First-principles data

Nb2MoVO8 in Cmm2 was studied in r2SCAN (remark: not the ground state), where its computed VBM–CBM gap equals 0.00 eV. Within AM05, Ga2AlN3 in P63mc, No. 186 is found to have an average ε∞ of 5.406, a directionally averaged long-wavelength refractive index of 2.325 and a ne − no of 0.036. Within GFN1-xTB (tight binding), Ge15Si in Pm, No. 6 (-1.5% uniaxial strain along [010]) is found to have a cell volume per atom of 24.0 Å³/atom. SnSi3C4 in P3m1, No. 156 (-3% biaxial strain in the (0001) plane) was studied in PBEsol, where its cell volume per atom equals 11.1 Å³/atom.